## Si(001)-(2×1):H with non-rebonded SB steps, reaction SiCl2(g) + H* → SiHCl2* (insertion in a surface bond) at a surface Si atom at a step's edge, 4.73 nm² cell
r2SCAN+rVV10 results
transition-state interatomic distance of the Si–Si bond made in the reaction: 2.37 Å
transition-state interatomic distance of the Si–H bond made in the reaction: 1.65 Å
TS bond length of the Si–H bond that is cleaved: 1.75 Å
lower bound on the size of the imaginary frequency along the reaction coordinate at the TS: 217 cm⁻¹

## gas-phase reaction AlH(N(CH3)2)2 → AlH(N(CH3)2)(CH3N) + CH3
r2SCAN+rVV10//PBE0-D3(BJ) results
remark: not checked against measurements
ΔH_rxn at 298 K: 326.5 kJ mol⁻¹

## amorphous TiO2 surface with an OH density of 4.1 nm⁻², MoCl5 adsorbed on a full inhibitor layer of acetylacetone (enol) (bound by Hacac + OH* → C5H7O2* + H2O; 2.0 per nm²), 1.46 nm² cell
HSE06-D3(BJ)//r2SCAN+rVV10 results
remark: not checked against measurements; includes a rearrangement of the surface; one patch of a glass that a learned potential made
adsorption energy for molecular (undissociated) adsorption, negative if favourable: -1.14 eV

## monoclinic HfO2(-111) hydroxylated to 2.3 bridged and 2.3 terminal OH groups/nm², C atom (bonded to 3 H and C) of intact adsorbed EtI, coverage 0.76 per nm²
HSE06 ΔSCF on r2SCAN+rVV10 geometries results
remark: its lab check passed, but had no case like this
C 1s XPS binding energy referred to the vacuum level of the surface before adsorption and calibrated to a single measured peak: 290.18 eV

## HexSH adsorbed on amorphous SiO2 with 2.1 OSiMe3 and 2.1 OH per nm², coverage 0.69 per nm², intact
RPBE-D3//r2SCAN+rVV10 results
remark: not checked against measurements; one small patch, and a learned potential made the glass; the surface is metastable, as it has a lower form
adsorption energy, defined as E(adsorbate/surface) − E(surface) − E(free adsorbate): -0.62 eV

## the reaction Rh(EtCp)* + O* → Rh(cyclo[C(CHCH3)CHCHCHCH])* + OH* on Rh(211)
rev-vdW-DF2 results
remark: this method puts whole depositions too far uphill
energy of reaction with all species adsorbed separately: -0.46 eV

## alpha-aluminum(III) oxide (R-3c), C(O)-Ga(Al) associate, charge -2, atom: C with 1 Ga at 1.86 Å and 4 Al at 1.88 to 2.01 Å, part of the defect
r2SCAN ΔSCF results
remark: such values missed their lab check
initial-state contribution to the C 1s core-level shift relative to substitutional C on the Al site in charge state +1: -11.61 eV

## dissociative ionization of gaseous P(SiH3)3 by electron impact to give P(SiH3)2 + SiH3⁺ + 2 e⁻
B2GP-PLYP-D3(BJ)//ωB97X-D3(BJ) results
remark: not checked against measurements
thermodynamic threshold energy at 0 K: 11.15 eV